Computed values

Ba3Cu3Si2 [R-3m, rhombohedral], neutral Ba vacancy (14-fold site), 32-atom supercell / r²SCAN / average outward relaxation of the first-neighbor shell around the defect: -0.090 angstrom / greatest distance moved by any host atom: 0.930 angstrom
ordered In0.625Ga0.375Se0.5S0.5 [P3m1, trigonal], neutral In vacancy (site 1 of 5), 48-atom supercell / rVV10 / average outward relaxation of the first-neighbor shell around the defect: -0.472 angstrom / greatest distance moved by any host atom: 1.794 angstrom
Al2C3HfTi4 [R-3m, rhombohedral], neutral C vacancy (next to 3 Hf and 3 Ti), 40-atom supercell / r²SCAN / average outward relaxation of the first-neighbor shell around the defect: 0.061 angstrom / greatest distance moved by any host atom: 0.086 angstrom
Cu5Si (pentacopper silicide) [Cm, monoclinic], neutral Cu vacancy (site 1 of 5), 36-atom supercell / r²SCAN / average outward relaxation of the first-neighbor shell around the defect: -0.034 angstrom / greatest distance moved by any host atom: 0.068 angstrom